Calculated properties

Task: estimate the DFT-LDA result for tetragonal NiCuAl (space group I4mm).
Answer: computed VBM–CBM gap 0.00 eV

Task: estimate the HISS result for tetragonal Be4B (space group P4/nmm).
Answer: computed VBM–CBM gap 0.00 eV

Q: What does HSE06 hybrid DFT give for the tetragonal Sc3MnNi2(110) surface (space group P4/mmm) (8.8 Å slab)?
A: The computed VBM–CBM gap is 0.00 eV.

Q: What does HSE06+D3 give for a 2D sheet of monoclinic HfZr2TiS8 (space group P2) (1L)?
A: The computed VBM–CBM gap is 1.61 eV.